Task: estimate the r2SCAN meta-GGA result for an O atom (bonded to 1 In, 1 Ga and 2 Zn; 2.80 Å from the defect) at an O vacancy holding two H (charge +2; as one H on metal and a hydroxyl; the missing O was bonded to 3 In and 1 Zn; nearest metals In at 2.0 Å, In at 2.3 Å, In at 2.4 Å, Zn at 2.4 Å and Zn at 3.0 Å) in a-InGaZnO4 (remark: such values missed their lab check; a learned potential made the glass).
Answer: ¹⁷O C_Q 3.24 MHz and EFG tensor asymmetry 0.62